1. double perovskite barium holmium tantalate(110) slab, 11.9-Å-thick slab: PBEsol (remark: doubtful: the run may have ended in a false, metastable or unconverged electronic or spin state) ionization potential 4.25 eV
2. Mg$_{3}$Pb$_{4}$Se$_{7}$(110) slab (C2/m), 8.0-Å-thick slab: HSE12 ionization potential 5.58 eV
3. Hf5S7Se3 (Cm), sheet, 2 layers: r2SCAN+D3(BJ) ionization potential 6.27 eV
4. Na$_{2}$Li$_{2}$HfO$_{4}$(001) slab (C2/m), 6.1-Å-thick slab: vdW-DF2 ionization potential 4.51 eV
5. HfNiGe(110) slab (F$\bar{4}$3m), 12.3-Å-thick slab: r2SCAN ionization potential 4.16 eV
6. MgZnSSe (R3m), (11-20) surface, 8.0 Å film: vdW-DF-cx ionization potential 6.10 eV
7. Ca$_{3}$STe$_{2}$(10$\bar{1}$0) slab (P6$_{3}$/mmc), 7.3-Å-thick slab: optPBE-vdW (remark: doubtful: the cells may differ in a second way, such as a distortion that only some of them made, so their differences needn't come from the stated change) ionization potential 4.18 eV
8. ordered Mg$_{0.25}$Zn$_{0.75}$Se$_{0.75}$Te$_{0.25}$(11$\bar{2}$0) slab (P3m1), 4.1-Å-thick slab: HISS ionization potential 6.86 eV
9. ordered In$_{0.4}$Ga$_{0.2}$Al$_{0.4}$As(010) slab (Imm2), 6.2-Å-thick slab: HISS+SOC ionization potential 5.63 eV
10. Na$_{3}$Ba$_{3}$As$_{2}$Bi, (10$\bar{1}$0) thin film, about 7 Å thick, orientation given in the ordered crystal's axes, with strontium in place of the outermost barium: r2SCAN ionization potential 2.67 eV
11. Mg2RuH6 (Fm-3m), (111) surface, 15.2 Å film: r2SCAN ionization potential 5.50 eV
12. CsAuSe$_{3}$(001) slab (C2/c), 7.1-Å-thick slab: BLYP ionization potential 4.33 eV
13. MgCuP (P63mc), (11-20) surface, 3.9 Å film: HSE06 ionization potential 4.46 eV
14. La$_{2}$YIn$_{3}$Te$_{6}$(010) slab (C2/m), 13.3-Å-thick slab: HSE06 ionization potential 3.92 eV
15. SrAgTeF (P4/nmm), (100) surface, 8.6 Å film: HISS ionization potential 3.87 eV
16. Cs$_{2}$AgAuTe$_{2}$(11$\bar{2}$0) slab (P$\bar{6}$m2), 4.7-Å-thick slab: HSE06 ionization potential 4.16 eV
17. vanadium dioxide (VO$_{2}$) (P$\bar{1}$), (010) facet, 10.0-Å-thick slab: HSE06 ionization potential 6.37 eV
18. Ga$_{4}$N$_{2}$PAs(010) slab (Cm), 8.8-Å-thick slab: LDA ionization potential 5.04 eV
19. PtSnS (Pca21), (100) surface, 6.1 Å film: r2SCAN ionization potential 5.71 eV
20. CsAgCdTe$_{2}$(100) slab (I$\bar{4}$m2), 9.1-Å-thick slab: r2SCAN ionization potential 4.43 eV
21. β-RbCrCl$_{3}$(100) slab (C2/m), 6.0-Å-thick slab: AM05 (remark: not the ground state) ionization potential 3.24 eV
22. AcGaF$_{6}$(11$\bar{2}$0) slab (R$\bar{3}$m), 10.7-Å-thick slab: HSE06 ionization potential 10.62 eV
23. MgZrO3 (R-3), (11-20) surface, 8.0 Å film: PBEsol ionization potential 6.36 eV
24. sodium peroxide (NaO) (Cmce), (110) facet, 10.7-Å-thick slab: N12-SX ionization potential 4.16 eV
25. strontium tellurate (SrTeO$_{4}$) (C2/c), (001) facet, 8.2-Å-thick slab: LDA ionization potential 5.97 eV
26. Cs$_{2}$NbSeCl$_{5}$(100) slab (I4mm), 7.3-Å-thick slab: r2SCAN ionization potential 6.55 eV
27. BaMg2As2 (I4/mmm), (100) surface, 8.6 Å film: TASK ionization potential 3.90 eV
28. FrNbF$_{6}$(11$\bar{2}$0) slab (R$\bar{3}$), 4.1-Å-thick slab: HSE06 ionization potential 10.90 eV
29. ordered Sr$_{0.2}$Ca$_{0.8}$O(010) slab (C2/m), 5.1-Å-thick slab: PBEsol ionization potential 3.25 eV
30. Ga5As2Sb3 (I-4m2), (100) surface, 6.3 Å film: r2SCAN ionization potential 4.80 eV
31. Lu$_{4}$Hf$_{3}$O$_{12}$(110) slab (P$\bar{1}$), 7.8-Å-thick slab: r2SCAN+D3(BJ)-ATM ionization potential 6.20 eV
32. Ca2HgBr6 (C2/m), sheet, 4 layers: r2SCAN+D3(BJ) ionization potential 7.44 eV